First-principles data

[PET-MAD-S 1.6+D3(BJ) (machine-learned potential)] Cu2InPSe4 in I-42m: formation energy = -0.17 eV/atom
[PBEsol] InRb2H5 in I4mm: formation energy = -0.07 eV/atom
[r²SCAN] ScB3As4 in P-4m2: formation energy = -0.13 eV/atom
[r²SCAN] CrVO2 in R-3m (remark: not the ground state; doubtful: it relaxed to a cell whose proportions differ from the given one's by over 8%): formation energy = -1.91 eV/atom
[r²SCAN] ordered Ta0.4Nb0.6 in Fmmm: formation energy = 0.00 eV/atom
[PBEsol] ZnO in R3m: formation energy = -1.47 eV/atom [experiment: ZnO (P63mc): formation enthalpy -85 kcal/mol (298 K)]
[r²SCAN] Ag2PbSiS3Se in P1: formation energy = -0.52 eV/atom
[AM05] Zr2ScMgC in P4/mmm: formation energy = -0.34 eV/atom
[MS2] TaNbW2 in Imm2: formation energy = -0.06 eV/atom
[LAK] SnIr2GeSe8 in P-1 (remark: doubtful: it includes the strain energy of another functional's geometry): formation energy = -0.25 eV/atom
[LDA] AlYF6 in Fm-3m: formation energy = -4.05 eV/atom
[r2SCAN+SOC] CuScBaS3 in Cmcm (remark: doubtful: it includes the strain energy of another functional's geometry): formation energy = -1.92 eV/atom